formula; system; method; remark; result
amorphous SiO2 with 4.1 OH/nm²; "reaction O-H* + Mo(PhEt)2 → O-Mo(PhEt)(PhEt·H)* (Mo(PhEt)2 = bis(ethylbenzene)molybdenum) at a full inhibitor layer of trimethoxy(propyl)silane (bound by Si(nPr)(OMe)3 + H* → SiC5H13O2* + CH4O; 2.8 per nm²), 1.45 nm² cell"; r²SCAN+rVV10; "an unconfirmed saddle; one patch of a glass that a learned potential made; the slab has a lower form"; "reacting H···C separation at the transition state 2.71 angstrom; reacting Mo···O separation at the transition state 2.77 angstrom; reacting O···H separation at the transition state 1.37 angstrom; reacting Mo···C separation at the transition state 2.94 angstrom"
the reaction IrF6* + Zn* → IrF5* + ZnF* on Ir(111); -; harmonic transition-state theory on r²SCAN+rVV10//rev-vdW-DF2; the same calculation in rev-vdW-DF2 missed its lab check on barriers; "log10 of the forward rate coefficient in s⁻¹ per surface site at 200 °C, for unit coverages of the reactants 12.2; log10 of the forward rate coefficient in s⁻¹ per surface site at 300 °C, for unit coverages of the reactants 12.1; log10 of the forward rate coefficient in s⁻¹ per surface site at 400 °C, for unit coverages of the reactants 12.1; log10(k_rev/s⁻¹) at 300 °C, per site at unit coverages -3.3"
indium phosphide (InP); hydrogen on the phosphorus site, charge +2, H relaxed off the site, no free-carrier scattering, 1e20 defects/cm³; HSE06 (partly with r²SCAN force constants) + T-matrix and Boltzmann transport; "the same calculation in r2SCAN missed its lab check on dopants that give free carriers; the defect's scattering is probably a little low"; "lattice contribution to the thermal conductivity at 200 K 21.9 W/m·K; lattice contribution to the thermal conductivity at 400 K 13.4 W/m·K; lattice contribution to the thermal conductivity at 600 K 9.85 W/m·K"
Si; substitutional zinc impurity next to a substitutional indium impurity, charge 0, spin 1/2, about Cs symmetry, nucleus: Si with 3 Si at 2.33 to 2.37 Å and 1 Zn at 2.38 Å, with the most spin, mean of 2 alike; HSE06; "the cell is far too small for this state; the isotropic part lacks core polarization"; "isotropic hyperfine interaction with the ²⁹Si nucleus -35.2 MHz; anisotropic ²⁹Si hyperfine constant b (A∥ = a + 2b) -16.4 MHz"